formula	space group	case	method	result
chalcopyrite CuGaSe2	I-42d, No. 122	neutral Cu vacancy (VCu)	r2SCAN with the RPA's correction	Cu vacancy formation energy with RPA correction 0.63 eV
Fe3Ir	Fm-3m	-	r²SCAN	bulk elastic modulus 223 GPa
X2-Sc2SiO5	-	-	PBE0	formation energy -3.45 eV/atom
AgCd2ScSe2S2	Cm, No. 8	neutral Se vacancy (VSe)	r2SCAN+rVV10	vacancy-induced change in total magnetic moment 0.00 μB
Ga8BiAs7	F-43m	Ru on Ga's site	the study of a defect in HSE06 (with r2SCAN's lattice and size correction)	HSE06 donor charge transition level below the conduction band minimum 0.19 eV; HSE06 trap depth of the deepest defect level, relative to the nearest band edge 0.19 eV
Nb48InSi15	P1	(010) surface	r²SCAN	E_surf 2.42 J m⁻²
SrPd6HgBi4	P-1, No. 2	-	r²SCAN	calculated E_gap 0.00 eV
Lu2CdS4	Fd-3m, No. 227	neutral S vacancy (VS), S-rich	r2SCAN+rVV10	ΔEf 3.92 eV
SrMg5	P6/mmm, No. 191	(20-21) slab	r²SCAN	E_surf 0.73 J m⁻²
ScZrMnNi3	R3m, No. 160	-	r²SCAN	lowest E_f (antisite pair) -0.04 eV
In3GaO6	Ia-3, No. 206	interstitial P atom (P_i)	the study of a defect (r2SCAN, against HSE06's band edges)	defect formation energy E_f (EF at midgap, most favorable chemical potentials) 0.17 eV; midgap interstitial formation energy E_form relative to the elemental phase -1.23 eV
HfZr3N	Pmn21	interstitial O	r²SCAN	O binding energy (one added atom) 5.90 eV; excess volume of the cell with one added O atom over the pristine cell -0.2 Å³; change in total magnetic moment of the cell on adding one O atom 0.00 μB